* monoclinic ZrO2 (P21/c), La on Zr's site next to N on O's site, charge +1, spin 1/2, on the O site with 3 Zr at a mean 2.09 Å, about C1 symmetry, nucleus: Zr with 6 O at 2.06 to 2.29 Å and 1 N at 2.31 Å, 2.31 Å from the atom with the most spin: PBEsol on HSE06 geometries (remark: the isotropic part lacks core polarization) Zr-91 spin-dipolar hyperfine constant A<sub>dip</sub> (A∥ = A<sub>iso</sub> + 2A_dip) 0.48 MHz
* HfZrO4 (Pc), C on O's site next to F on O's site, polar orthorhombic phase, Hf and Zr in alternate (001) planes, charge -2, spin 1/2, on the O site with 1 Hf and 2 Zr at a mean 2.11 Å and the O site with 2 Hf and 2 Zr at a mean 2.19 Å, about C1 symmetry, nucleus: Zr with 6 O at 2.11 to 2.43 Å and 1 F at 2.14 Å, with the most spin: r2SCAN on HSE06 geometries (remark: hardly checked against measurements for such a metal; the orbital term is left out, and may be large; the isotropic part lacks core polarization; in a test radical the isotropic part was over 25% off the all-electron value) Zr-91 spin-dipolar hyperfine constant A<sub>dip</sub> (A∥ = A<sub>iso</sub> + 2A_dip) -10.2 MHz